Simulation summary

DD-PBE0 on HSE06 geometries predicts that the Al_Si–Mg_Si pair in 4H-silicon carbide (4H structure, defect charge -1, electron spin 1, one hexagonal and one quasicubic Si lattice site, nearly Cs-symmetric) has a total spin population on the Al atoms of 0.01 electrons, a total spin population on the C atoms of 1.81 electrons, a total spin population on the Mg atoms of 0.11 electrons and a total spin population on the Si atoms of 0.07 electrons. PBEsol on HSE06 geometries predicts that Ca on Al's site next to Zr on Al's site in α-Al2O3 in R-3c (charge +1, spin 1/2, about C1 symmetry) has a total spin population on the Al atoms of -0.01 electrons, a total spin population on the Ca atoms of 0.02 electrons, a total spin population on the O atoms of 0.99 electrons and a total spin population on the Zr atoms of 0.00 electrons. HSE06 predicts that the B_Al–Li_Al pair in 2H-aluminum nitride (q = -1, S = 1/2, approximately C1 symmetry) has a total spin population on the Al atoms of 0.01 electrons, a total spin population on the B atoms of -0.01 electrons, a total spin population on the Li atoms of 0.02 electrons and a total spin population on the N atoms of 0.98 electrons. HSE06 predicts that Al on Si's site next to Te on Si's site in diamond cubic Si in Fd-3m (charge 0, spin 1/2, about C3v symmetry) (remark: the cell is far too small for this state) has a total spin population on the Al atoms of 0.02 electrons, a total spin population on the Si atoms of 0.96 electrons and a total spin population on the Te atoms of 0.03 electrons. r²SCAN on HSE06 geometries predicts that the Al_Ge–Hf_Ge pair in alpha-quartz germania in P3121 (q = 0, S = 1/2, approximately C1 symmetry) (remark: HSE06, which gave the structure, may spread the hole too far) has a total spin population on the Al atoms of -0.01 electrons, a total spin population on the Ge atoms of -0.01 electrons, a total spin population on the Hf atoms of -0.01 electrons and a total spin population on the O atoms of 1.03 electrons. HSE06 predicts that the Al_Si–Hf_Si pair in beta-silicon nitride (q = 0, S = 1/2, approximate Cs symmetry) has a total spin population on the Al atoms of 0.00 electrons, a total spin population on the Hf atoms of -0.01 electrons, a total spin population on the N atoms of 1.01 electrons and a total spin population on the Si atoms of 0.00 electrons. DD-PBE0 on HSE06 geometries predicts that the Al_Hf–W_Hf pair in ordered Hf0.5Zr0.5O2 in Pc (spin-1/2 center of approximate C1 symmetry in the 0 charge state, polar o-phase, Hf and Zr ordered on alternate (001) planes) has a total spin population on the Al atoms of 0.00 electrons, a total spin population on the Hf atoms of 0.01 electrons, a total spin population on the O atoms of 0.21 electrons, a total spin population on the W atoms of 0.74 electrons and a total spin population on the Zr atoms of 0.03 electrons. DD-PBE0 on HSE06 geometries predicts that the Al_Si–Ti_Hf pair in zircon-type hafnium silicate (q = 0, S = 1/2, approximate Cs symmetry) has a total spin population on the Al atoms of 0.00 electrons, a total spin population on the Hf atoms of -0.01 electrons, a total spin population on the O atoms of 1.04 electrons, a total spin population on the Si atoms of 0.00 electrons and a total spin population on the Ti atoms of -0.02 electrons. HSE06 predicts that the Al_Hf–Ta_Hf pair in monoclinic hafnia (q = +1, S = 1/2, approximately C1 symmetry) (remark: a lower, rearranged state exists) has a total spin population on the Al atoms of -0.01 electrons, a total spin population on the Hf atoms of -0.02 electrons, a total spin population on the O atoms of 1.03 electrons and a total spin population on the Ta atoms of 0.00 electrons.